{"formula": "GeSiO4", "sg": "P6_3, no. 173", "case": "biaxial ε∥ = -0.5%, (0001) plane", "xc": "MACE-MPA-0 (machine-learned potential)", "strain energy per atom [meV per atom]": 0.197, "half-trace of the in-plane stress tensor (compression negative) [GPa]": -0.373}